| crystal | case | theory | avg. bond length (stretching bonds) [Å] |
|---|---|---|---|
| hydroxylated α-cristobalite SiO₂(101) (single silanols, 4.9 OH/nm²) | band of the Si-O stretch of OH bonded to Si (mixed with the motion of the slab's own bonds; 2 modes per cell) at the reacting site before the step O-HfBr3* + NH3 → O-HfBr2(NH2)* + HBr (earlier: HfBr4 binds at O-H and loses Br as HBr), simulation cell of 1.6 nm² | PBEsol | 1.624 |